{"formula": "Ca2 In1 Ir1 N1", "sg": "No. 123", "case": "manganese dopant on an iridium site (MnIr), substituted fraction x = 1/6", "xc": "hybrid DFT (HSE06)", "largest spin moment on one atom [μB]": 3.520}